## bixbyite In2O3, pair made of an Al dopant on an In site and an Al dopant on an In site (Al_In–Al_In), charge +1, spin 1/2, on the In site with 6 O at a mean 2.18 Å and the In site with 6 O at a mean 2.19 Å, about C1 symmetry, nucleus: In with 6 O at 2.11 to 2.34 Å, 2.34 Å from the atom with the most spin
r²SCAN on HSE06 geometries results
C_Q(¹¹⁵In): 198 MHz
integrated spin magnetization in the atom's Voronoi volume: -0.004 electrons